Simulation summary

* B jump along Si(0)-Si(II)-O in model E of the Si(110)–SiO2 interface with a net charge of +1 (entry no. 21, Si-Si distance 2.37 Å, Si-O-Si angle 134°): HSE06 (CP2K, on a learned potential's structure, auxiliary basis: admm-tzp) formation energy relative to the equally charged host, with the atom's chemical potential taken in crystalline Si 0.98 eV
* fluorine in the -1 charge state moving along the Si(III)-O-Si(IV) bridge (no. 22, bridging angle 141°) at the interface between (111)-oriented silicon and SiO2 (model A, strained by -2.4%): HSE06 (CP2K, on relaxed structures) formation energy relative to the equally charged host, with the atom's chemical potential taken in crystalline Si -3.20 eV
* Si hopping along Si⁴⁺-O-Si⁴⁺ in amorphous SiO2, model F (across 24: Si-O-Si 131°) with charge +1: HSE06 (CP2K, on relaxed structures, arrangements: 3, mesh: 1) formation energy relative to the equally charged host, with the atom's chemical potential taken in crystalline Si -0.39 eV